Compound & System & Theory & Remark & Result \\
\hline
bare (100) face of TiN & reaction Ru(EtCp)2 → C14H17Ru* + H* (by C-H scission, on the surface's metal atoms; Ru(EtCp)2 = bis(ethylcyclopentadienyl)ruthenium) at a full inhibitor layer of diethyl sulfide (bound by Et2S → C2H5S* + C2H5*; 2.2 per nm²), less one molecule per cell,, 1.78 nm² surface unit cell, gas-phase pressure of 10 Pa & transition-state theory on optB88-vdW//r²SCAN+rVV10 & not checked against measurements; no saddle was found; the inhibitors move aside, over an unknown barrier; the products lie above the transition state; with estimated vibrations & log10 of the reaction probability per collision (250 °C) -3.8 \\
W (110), bare & reaction Y(MeCp)3 → C18H20Y* + H* (by C-H scission; Y(MeCp)3 = tris(methylcyclopentadienyl)yttrium) at a full inhibitor layer of aniline (bound by aniline → C6H6N* + ½ H2; 2.7 per nm²), less one molecule per cell,, 1.48 nm² surface unit cell, gas-phase pressure of 10 Pa & transition-state theory on optB88-vdW//r²SCAN+rVV10 & not checked against measurements; an unconfirmed saddle; assumes that the H is carried off; with estimated vibrations & log10 of the net rate per site in s⁻¹, ignoring competing reactions (150 °C) 4.2; log10 of the net rate per site in s⁻¹, ignoring competing reactions (250 °C) 4.1; log10 of the net rate per site in s⁻¹, ignoring competing reactions (350 °C) 4.1 \\
amorphous HfO2 with 6.7 OH per nm² & reaction [C6H4FN]H* + Hf(NMe2)4 → [C6H4FN]Hf(NMe2)3* + HNMe2 (Hf(NMe2)4 = tetrakis(dimethylamido)hafnium) at a full inhibitor layer of FC6H4NH2 (bound by FC6H4NH2 + OH* → C6H5NF* + H2O; 3.3 per nm²), less one molecule per cell,, 1.19 nm² cell & optB88-vdW//r²SCAN+rVV10 & not checked against measurements; one patch of a glass that a learned potential made; other bonds change too & reaction energy (from the separated reactants to the adsorbed products) -1.54 eV; reaction energy (from the separated reactants to the separated products) -1.09 eV \\
bare Ru(0001) & reaction Ru(tmm)(CO)3 → Ru(tmm)(CO)3* (between the inhibitors; Ru(tmm)(CO)3 = tricarbonyl(trimethylenemethane)ruthenium) at a full inhibitor layer of (tert-butyl)(dimethylamino)dimethylsilane (bound by SiMe2(tBu)(NMe2) → SiC8H20N* + ½ H2; 1.9 per nm²), 1.57 nm² cell, gas at 10 Pa & transition-state theory on optB88-vdW//r²SCAN+rVV10 & not checked against measurements; from a constrained structure, not a true saddle; the inhibitors move aside, over an unknown barrier; the top may be a constrained point on the way into the layer; with estimated vibrations & log10 of the net rate per site in s⁻¹, ignoring competing reactions (150 °C) -9.8; log10 of the net rate per site in s⁻¹, ignoring competing reactions (250 °C) -8.2; log10 of the net rate per site in s⁻¹, ignoring competing reactions (350 °C) -7.1 \\
Cu (111), bare & reaction Ru(dmpd)2 → Ru(dmpd)* + dmpd* (Ru(dmpd)2 = bis(2,4-dimethylpentadienyl)ruthenium) at a full inhibitor layer of aniline (bound by aniline → C6H6N* + ½ H2; 5.4 per nm²), 1.48 nm² surface unit cell, gas-phase pressure of 10 Pa & transition-state theory on optB88-vdW//r²SCAN+rVV10 & not checked against measurements; a surface atom is drawn up, over an unknown barrier; from a constrained structure, not a true saddle; with estimated vibrations & Arrhenius activation energy of the reaction from the adsorbed state (250 °C) 2.97 eV; log10 of the rate constant of the reaction from the adsorbed state in s⁻¹ (250 °C) -14.3; log10 of the reaction probability per collision (250 °C) -27.9 \\
amorphous SiO$_2$ dried to 1.4 free OH per nm², with strained Si atoms exposed & bis(ethylcyclopentadienyl)ruthenium adsorbed on a full inhibitor layer of (dimethylamino)trimethylsilane (bound by SiMe3(NMe2) → SiC3H9* + C2H6N*; 0.7 per nm²), slab cell with a surface area of 1.45 nm² & ωB97M-V//r²SCAN+rVV10 & not checked against measurements; one patch of a glass that a learned potential made; the slab has a lower form & molecular adsorption energy (negative if bound) -1.14 eV \\
Mo (110), bare & reaction Al(iBu)3 → Al(iBu)2* + iBu* (Al(iBu)3 = triisobutylaluminium) at a full inhibitor layer of butanethiol (bound by BuSH → C4H9S* + ½ H2; 5.9 per nm²), 1.54 nm² surface unit cell, gas-phase pressure of 10 Pa & transition-state theory on r²SCAN+rVV10 & not checked against measurements; a surface atom is drawn up, over an unknown barrier; from a constrained structure, not a true saddle; its electronic state is in doubt; the final products' energy is unknown; the inhibitors move aside, over an unknown barrier; with estimated vibrations & log10 of the net rate per site in s⁻¹, ignoring competing reactions (150 °C) -94.6; log10 of the net rate per site in s⁻¹, ignoring competing reactions (250 °C) -77.2; log10 of the net rate per site in s⁻¹, ignoring competing reactions (350 °C) -65.4 \\